With r²SCAN, we obtain for the lanthanum chromium sulfide LaCr$_{6}$S$_{8}$ (R$\bar{3}$) a maximum spin moment within an atomic sphere of 2.89 μ_B. With r²SCAN, we obtain for the lithium palladium silicide Li$_{4}$Pd$_{3}$Si (R32) a plasma frequency of 3.27 eV, a Fermi velocity v$_{F}$ (rms) of 4.33 ×10⁵ m/s, an electrical resistivity times electron MFP of 21.9 ×10⁻¹⁶ Ω m², a minimum plasma frequency of 3.05 eV, a max. plasma freq. of 3.38 eV and a ρλ product along the best axis of 21.6 ×10⁻¹⁶ Ω m².